Computed values

crystal & case & theory & remark & cobalt 3d content of the orbital containing the added electron in the relaxed negative ion [%] & carbon 2p content of the orbital containing the added electron in the relaxed negative ion [%] & carbon 2s content of the orbital containing the added electron in the relaxed negative ion [%] & phosphorus 3s content of the orbital containing the added electron in the relaxed negative ion [%] & RMS radius of the excess-electron orbital in the relaxed anion [Å] \\
\hline
gaseous CoCp(CO)(PH3) & name: carbonyl(cyclopentadienyl)(phosphine)cobalt & ωB97M-V//ωB97X-D3(BJ) & spin-contaminated & 62 & 16 & 6 & 4 & 1.7 \\